Computed values

rev-vdW-DF2 predicts that the formation of BH₂* and H* from BH₃* on the Mo(110) slab with Cp preadsorbed at a surface density of 2.3 nm⁻² (1.75 nm² cell) (remark: this method missed its lab check on clean surfaces' barriers; the barrier may be too high, as the path starts above the reactants' lowest state; the clean surface's cell may differ in width) has a change in transition-state energy from the clean surface, with both energies relative to the gas of -0.06 eV.